First-principles data

crystal, symmetry, case, functional, remark, Seebeck coefficient S at T = 600 K and doping concentration 1e+18 cm⁻³ [μV/K], Seebeck coefficient S at T = 600 K and doping concentration 1e+19 cm⁻³ [μV/K], Seebeck coefficient S at T = 600 K and doping concentration 1e+20 cm⁻³ [μV/K], Seebeck coefficient S at T = 600 K and doping concentration 1e+21 cm⁻³ [μV/K]
SrAg4Sb2, R-3m, n-type carriers, HSE06 with spin–orbit coupling, -, -27, -27, -29, -32
InCl3, C2/m, free holes, r2SCAN with spin–orbit coupling, -, 820, 622, 424, 232
Ba4AgSb3O12, Im-3m, free holes, r2SCAN with spin–orbit coupling, "The undoped crystal's own electrons and holes change the coefficient by 10 μV/K or more up to 10¹⁹ per cm³ at 600 K and up to 10²⁰ at 900 K, and the second set's often at heavier doping and lower temperature too. Those values, of which some even have their sign reversed, hang on the gap, and on giving electrons and holes the same relaxation time. r2SCAN usually makes a gap too narrow. HSE06 gives these bands a gap of 1.23 eV", -151, 425, 324, 155
Tl2SiS3, P-1, holes, HSE06 with spin–orbit coupling, -, 671, 472, 276, 99